{"formula": "α-In2Se3-type monolayer of In2Se3 in its polar form", "case": "the polar form is taken with its fourfold metal below and sixfold above, doped by two symmetric gates, carriers at 300 K, atoms held fixed, steps are vacuum above minus below, each extrapolated to the plane midway between the outermost atoms", "xc": "DFT (LDA)", "remark": "not checked against measurements", "out-of-plane potential step at hole sheet concentration p_s = 10×10¹³ cm⁻² [mV]": -985.6, "out-of-plane potential step at hole sheet concentration p_s = 3×10¹³ cm⁻² [mV]": -1181.2, "out-of-plane potential step at hole sheet concentration p_s = 1×10¹³ cm⁻² [mV]": -1236.1, "potential step at charge neutrality [mV]": -1263.2, "electrostatic potential difference across the stack at an electron concentration of 1×10¹³ cm⁻² [mV]": -1231.9, "electrostatic potential difference across the stack at an electron concentration of 3×10¹³ cm⁻² [mV]": -1167.9}